Formula & Space group & Case & Functional & Electron affinity χ [eV] & experimental value \\
\hline
GaAl$_{3}$As$_{4}$ & R3m, No. 160 & (11$\bar{2}$0) surface plane, 4.0 Å film & DFT-LDA & 3.97 & - \\
GeSiO4 & P-421m & (100) surface, 8.7 Å film & DFT (PBE) & 5.52 & - \\
zincblende boron monoarsenide & - & (110) surface plane, 15.3 Å film & hybrid DFT (HSE06) & 4.48 & - \\
ilmenite-type LiNbO3 & R-3 & (0001) surface, 13.9 Å film & DFT-LDA & 3.01 & LiNbO3 (R3c): electron affinity 1.5 eV \\
HfNI & R-3m & sheet, 1 layer & DFT (PBE) & 4.03 & - \\
layered hexagonal aluminium nitride & - & (10$\bar{1}$0) surface plane, 17.2 Å film & DFT (r2SCAN) & 2.37 & AlN (phase not stated): electron affinity 1.9 eV (clean surface, approximate) \\
MgSiO3 & - & (100) film, about 10 Å thick (on the ordered crystal's own axes), with Sn for the outermost Si & revTPSS & 3.84 & - \\
ScAlO3 perovskite & Pnma & (001) surface, 9.9 Å film & DFT-LDA & 3.15 & - \\